Simulation summary

NaLiEr2Te4 [R-3m]
functional: optB86b-vdW
remark: 4f moments left out
net magnetic moment: 0.00 μB per atom

Tl2CdSnS4 (thallium cadmium tin sulfide) [P4/nbm]
functional: r2SCAN
net magnetic moment: 0.00 μB per atom

Ca3Cu2Mn3O12 [P1]
functional: r2SCAN+U
remark: the magnetic order is undecided
net magnetic moment: 0.25 μB per atom

NaLiBa2P2 [Ibam]
functional: HSEsol
net magnetic moment: 0.00 μB per atom